Simulation summary

rhombohedral intermetallic Ti7Ni6 [R-3m, No. 166] by r²SCAN (remark: metallic, and in good metals electrons carry most of the heat) -> bulk over shear modulus 2.07, longitudinal sound speed 6.44 km/s, transverse sound speed 3.49 km/s, mean sound speed 3.89 km/s, Debye temperature 487 K, minimum lattice thermal conductivity 1.3 W/(m K)
rhombohedral intermetallic Sc3Pd4 [R-3, No. 148] by r²SCAN (remark: metallic, and in good metals electrons carry most of the heat) -> bulk over shear modulus 4.34, longitudinal sound speed 4.56 km/s, transverse sound speed 1.91 km/s, mean sound speed 2.16 km/s, Debye temperature 249 K, minimum lattice thermal conductivity 0.69 W/(m K)